Task: estimate the ωB97X-D3(BJ) result for the prereaction complex for the ligand exchange ReF₆(g) + TiCl₄(g) → ReClF₅(g) + TiCl₃F(g) (S = 1/2).
Answer: Ti-F distance (bond that the reaction forms) 3.28 Å and Ti-F Mayer bond order (bond that the reaction forms) 0.00